Crystal, System, Theory, Remark, "E_b (positive if bound) vs. H_i at a depth of 7.1 Å in Si, at E_F = E_v(Si) [eV]", Binding energy relative to interstitial H at a depth of 7.1 Å in the Si (positive if bound) with the Fermi level at Si midgap [eV], Energy released on capture of an interstitial H atom from 7.1 Å inside the Si (E_C − E_F = 0 in Si) [eV]
complex of hydrogen with silicon-site indium close to where SiO₂ meets (001)-oriented Si, 3.6 Å from interface 1 on the Si side, r²SCAN, one site in one model; not checked against measurements, 1.06, 1.19, 0.83